When Cr$_4$ZnGaC$_2$ (P$\bar{6}$m2, no. 187) is calculated with r²SCAN, the C11 is 260 GPa, the C12 is 86.9 GPa, the C13 is 66.5 GPa, the C33 is 257 GPa and the C44 is 81.3 GPa.